DFT results

Compound  Case  Method  Remark  log₁₀ of the rate coefficient in cm³ molecule⁻¹ s⁻¹ at 100 °C in the high-pressure limit  log₁₀ of the rate coefficient in cm³ molecule⁻¹ s⁻¹ at 200 °C in the high-pressure limit  log₁₀ of the rate coefficient in cm³ molecule⁻¹ s⁻¹ at 300 °C in the high-pressure limit  log₁₀ of the rate coefficient in cm³ molecule⁻¹ s⁻¹ at 400 °C in the high-pressure limit
the gas-phase reaction Hf(CH3)2Cp2 + SiF(OSiH3)3 → Hf(CH3)Cp2F + Si(CH3)(OSiH3)3  second reactant: a molecular model of a fluoride; surface modeled: silica  transition-state theory with Eckart tunneling on PBE0-D3(BJ)//ωB97X-D3(BJ)  not checked against measurements  -29.4  -26.9  -25.2  -24.0